When the (110) CsCl-type LiTl surface (16.9 Å slab) is calculated with DFT-PBEsol (remark: doubtful), the γ_surf is 0.5 J m-2.